{"formula": "a single Ti adatom on Nb(100)", "xc": "r²SCAN+rVV10", "remark": "the program warned about an electronic state; functionals disagree on its spin", "shortest adatom–Nb bond length at the saddle point of the hop with the lowest activation energy [Å]": 2.54, "saddle-point height over the outermost atom of the clean surface, lowest-energy hopping path [Å]": 1.33, "net Bader charge at the saddle point of the lowest-energy hopping path [e]": 0.40, "absolute value of the Hirshfeld-projected spin moment on the adatom, easiest-hop TS [μB]": 0.80}